Simulation summary

crystal  symmetry  method  result
Y3Ru2Cu  P4/mmm  r²SCAN  density of states within about 0.2 eV of the Fermi energy 0.540 states/eV per atom; direction-averaged Drude plasma frequency 4.677 eV; intraband plasma frequency ωp (E ∥ c) 5.508 eV; (ρλ)_avg over directions 13.30 10⁻¹⁶ Ω m²; in-plane ρ0 × λ (⊥ c) 16.55 10⁻¹⁶ Ω m²; ρλ product along [001] 9.547 10⁻¹⁶ Ω m²
YRhPdIn  F-43m  PET-OMat-S (machine-learned potential)  formation energy from the elements -0.75 eV/atom